First-principles data

compound, space group, case, theory, remark, result, lab value
RhAsS, Pca2_1, "(010) face, film thickness 5.8 Å", HISS, -, theoretical E_gap 1.18 eV, bulk RhAsS (phase not stated): band gap 1.2 eV
calcite-type titanium(III) borate, -, "neutral missing oxygen atom, calculated in a cell of 40 atoms", DFT-HSE06, -, net magnetic moment of the simulation cell (spin only) 8 μB; largest single-site spin moment (m_max) 0.810 μB, -
intermetallic Pt7Ag5, P2/m, "(100) face, film thickness 17.8 Å", EAM (force field), -, surface energy 2.11 J/m², -
Cu2HgGeS3Te, Cm, "(010) face, film thickness 11.9 Å", DFT-HSE06, -, EA 4.48 eV, -
BaBiBS4, P-1, "substitutional zinc on the boron site, substitution level 1/6", PET-OMat-S (machine-learned potential), -, energy of substitution 0.98 eV, -
SnSi3C2Ge2, P3m1, "neutral missing carbon atom (site 1 of 4), calculated in a cell of 48 atoms", rMS-RPBEl, -, DOS within ~0.4 eV of E_F 0.174 states/eV per atom, -
intermetallic MgCu6Al, P-6m2, "substitutional zinc on the aluminum site, substitution level 1/6", DFT-HSE06, -, DOS within ~0.4 eV of E_F 0.237 states/eV per atom, -
barium magnesium gold germanide Ba2MgAu4Ge3, P-4m2, "neutral magnesium antisite on the gold site (site 3 of 3), pure-element reservoirs, 30-atom supercell", DFT-HSE06, doubtful: it includes the strain energy of another functional's geometry, formation energy 1.26 eV, -
MgLaPt4Al2, R-3m, -, DFT-r2SCAN, -, theoretical E_gap 0.00 eV, -
nickel germanide Ni5Ge, Cmme, "(110) face, film thickness 6.0 Å", DFT-r2SCAN, -, DOS within ~0.2 eV of E_F 1.099 states/eV per atom; spin polarisation in the vicinity of the Fermi level -57.46 %; largest single-site spin moment (m_max) 0.818 μB, -
La3Y6In9Bi2Te16, P1, small pair separation, DFT-r2SCAN, doubtful: the reference from which the result counts may be unsound, energy change ΔE on forming the pair from isolated defects 0.121 eV, -
scandium iron tin oxide ScFe2SnO6, R3, "substitutional indium on the tin site, substitution level 1/4", DFT-r2SCAN, -, "a-axis length 5.237 angstrom; lattice parameter c 14.06 angstrom; doped-site bond distance d_avg, averaged over the 6 nearest neighbours 2.170 angstrom; volumetric strain based on volume per atom -0.099 %", -